compound  space group  case  functional  result
(001)-oriented Ir1 Pd2 Sb1 Te2 surface  Pnma, No. 62  slab: large  DFT (r2SCAN)  energy of hydrogen adsorption with the regularized-restored SCAN (r²SCAN) functional -0.44 eV; energy of sulfur adsorption with the regularized-restored SCAN (r²SCAN) functional -0.01 eV; difference in adsorption energies (H minus S) at the r²SCAN level -0.43 eV
ScTa3C4  R-3m  (01-18) surface  DFT (r2SCAN)  energy of hydrogen adsorption with the regularized-restored SCAN (r²SCAN) functional -0.53 eV
Hf3Os2Au2  I4/mmm  (001) surface, slab: large  DFT (r2SCAN)  energy of hydrogen adsorption with the regularized-restored SCAN (r²SCAN) functional -0.07 eV
HfTiC2  R-3m  (10-14) surface, slab: large  DFT (r2SCAN)  energy of hydrogen adsorption with the regularized-restored SCAN (r²SCAN) functional -0.63 eV
CuAu5In  P21/m  slab: large  DFT (r2SCAN)  energy of hydrogen adsorption with the regularized-restored SCAN (r²SCAN) functional -0.06 eV; ΔE_CO* (r2SCAN) -0.74 eV; r²SCAN adsorption energy difference ΔE_H − ΔE_CO 0.68 eV
(001)-oriented Co3 Fe6 Pd1 surface  P4/mmm, No. 123  slab: large  DFT (r2SCAN)  energy of hydrogen adsorption with the regularized-restored SCAN (r²SCAN) functional -0.44 eV; energy of nitrogen adsorption with the regularized-restored SCAN (r²SCAN) functional -1.61 eV; difference in adsorption energies (H minus N) at the r²SCAN level 1.16 eV
(0001)-oriented Co2 Ge1 Si3 surface  R-3m, No. 166  slab: large  DFT (r2SCAN)  energy of hydrogen adsorption with the regularized-restored SCAN (r²SCAN) functional -0.10 eV; ΔE_CO* (r2SCAN) -1.06 eV; r²SCAN adsorption energy difference ΔE_H − ΔE_CO 0.96 eV
(10-13)-oriented Hf1 N3 Ti2 surface  P6_3/mmc, No. 194  -  DFT (r2SCAN)  energy of hydrogen adsorption with the regularized-restored SCAN (r²SCAN) functional -1.29 eV
(010)-oriented Nb1 O6 Ru2 surface  Pmmn, No. 59  slab: large  DFT (r2SCAN)  energy of hydrogen adsorption with the regularized-restored SCAN (r²SCAN) functional 0.11 eV
Ir6ZnAl5  Immm  (001) surface  DFT (r2SCAN)  energy of hydrogen adsorption with the regularized-restored SCAN (r²SCAN) functional -0.69 eV; ΔE_OH* (r2SCAN) -0.44 eV; r²SCAN adsorption energy difference ΔE_H − ΔE_OH -0.26 eV
(001)-oriented Ba1 K1 Nb5 O9 surface  P4mm, No. 99  slab: large  DFT (r2SCAN)  energy of hydrogen adsorption with the regularized-restored SCAN (r²SCAN) functional 0.21 eV; energy of sulfur adsorption with the regularized-restored SCAN (r²SCAN) functional -0.90 eV; difference in adsorption energies (H minus S) at the r²SCAN level 1.11 eV
(210)-oriented Ni1 Si1 Sr1 surface  P2_13, No. 198  slab: large  DFT (r2SCAN)  energy of hydrogen adsorption with the regularized-restored SCAN (r²SCAN) functional -0.80 eV; energy of nitrogen adsorption with the regularized-restored SCAN (r²SCAN) functional -1.20 eV; difference in adsorption energies (H minus N) at the r²SCAN level 0.40 eV